At the DFT-r2SCAN level, germanium carbide [R3̄m] (+3% biaxial strain in the (10-10) plane) shows an energy relative to the unstrained cell of 27.19 meV/atom and a mean in-plane stress, positive in tension of 11.19 GPa.
At the DFT-PBEsol level, ordered Ga₀.₅Al₀.₅N [R3̄m] (+4.5% shear strain between [0001] and [1-100]) shows an energy relative to the unstrained cell of 8.204 meV/atom and a shear stress of 6.588 GPa.
At the DFT-r2SCAN level, beryllium telluride [F4̄3m] (+1.5% biaxial strain in the (111) plane, other dimensions held) shows an energy relative to the unstrained cell of 4.702 meV/atom and a mean in-plane stress, positive in tension of 2.159 GPa.
According to PET-OMat-S+D3(BJ) (machine-learned potential), AgSnSb [F-43m] (+1.5% uniaxial strain along [001]) has an energy relative to the unstrained cell of 0.836 meV/atom and a uniaxial stress, positive in tension of 0.659 GPa.